According to r2SCAN+rVV10, Mo2PtS6 [P-3m1] (on the lattice of Zr2PtS6) has a ⟨d_NN⟩ of 2.468 Å and a mean Mo-site bond distance (CN = 6) of 2.496 Å.

According to DFT (r2SCAN), Cu5Co7 [P3m1] has a calculated energy gap of 0.00 eV.

According to DFT (PBEsol), CrNi12Sn3 [P4/mmm] has a magnetic moment of 0.09 Bohr magnetons per atom.

According to hybrid DFT (HSE06), Zn6S5Te [No. 146] has a calculated energy gap of 2.85 eV.

According to DFT (LDA), KNiRhCl6 [No. 162] (remark: doubtful: it includes the strain energy of another functional's geometry) has a formation energy of -1.03 eV per atom.

At the WC level, NaLaTi2O6 [No. 123] shows a calculated energy gap of 1.96 eV.

At the DFT (r2SCAN) level, ZrCu3S4 [P-43m] (-1.5% biaxial strain in the (001) plane) shows a volume per atom of 20.8 A^3/atom.

At the PBEsol+DMFT level, Nb2CoNi3 [Cmmm] shows a largest screened d-shell local moment in the paramagnetic phase of 0.163 μ_B, a largest instantaneous d-shell moment m_inst of 1.751 μ_B and a ratio of the quasiparticle effective mass to the band mass of 1.311.

At the DFT (r2SCAN) level, HfTiMo2N2 [Pm] (+6.75% shear strain between [001] and [010]) shows a ⟨d_NN⟩ of 2.075 Å, a d_min(N–first shell) of 2.058 Å and a maximum first-shell N–neighbour separation r_max of 2.219 Å.

According to DFT (r2SCAN), WNi3 [No. 194] has a reflectivity at 589 nm of 64.25 %, a RI at 589 nm of 5.198, an extinction coefficient k at 589 nm of 4.444, a RI at 193 nm of 1.149 and an extinction coefficient k at 193 nm of 2.264.

According to hybrid DFT (HSE06), RaMn2Bi2 [I4/mmm] (remark: not the ground state) has a calculated energy gap of 0.00 eV.

At the DFT (PBEsol) level, Na2Nb2Se3O [No. 156] shows a calculated direct gap E_g,dir of 1.114 eV.